Within HSE06, Be substituting for Si (site 2 of 2) in silicon diselenide (SiSe2) [P21/c] (1 in 8) is found to have a computed widest gap in the density of states around EF of 2.331 eV and a computed highest occupied to lowest unoccupied eigenvalue gap of 2.331 eV. Measurements on undoped SiSe2 (phase not stated) find a band gap of 2.4 eV. Within DD-RSH-CAM, a neutral vacant Cr site in sodium chromate (Na2CrO4) [I-42m] (28-atom cell) is found to have a computed widest gap in the density of states around EF of 5.627 eV, a computed highest occupied to lowest unoccupied eigenvalue gap of 5.627 eV, a total spin moment per cell of 6 μ_B and a max. atomic spin moment ms of 1.341 μ_B.